DFT results

r2SCAN+D3(BJ) run on CoNbTe2 (P3m1, No. 156) finished: electron effective mass m* = 0.84 m0
r2SCAN+SOC run on AsFrH (C2/m, No. 12) finished: electron effective mass m* = 0.35 m0
r2SCAN meta-GGA run on CdGa2N2O4Zn3 (P1, No. 1) finished: electron effective mass m* = 0.16 m0
r2SCAN meta-GGA run on CdHg2Te4Zn (P-42m, No. 111) finished: electron effective mass m* = 0.03 m0
N12 run on Cd3HgS2Se2 (R3m) finished: electron effective mass m* = 0.05 m0
r2SCAN meta-GGA run on CaGaHfIr (F-43m, No. 216) (remark: doubtful) finished: electron effective mass m* = 0.73 m0
HSE06 hybrid DFT run on AsGe2Hg2P3 (C2, No. 5) finished: electron effective mass m* = 0.04 m0
r2SCAN+D3(BJ) run on Bi3S2SbSe4 (Pm, No. 6) finished: electron effective mass m* = 0.20 m0
vdW-DF-cx run on Cs2FrNbO4 (I-42m, No. 121) finished: electron effective mass m* = 0.44 m0
DFT-LDA run on AlGa3SeTe5 (Cm, No. 8) (remark: doubtful: the gap is so narrow that the bands may be inverted) finished: electron effective mass m* = 0.15 m0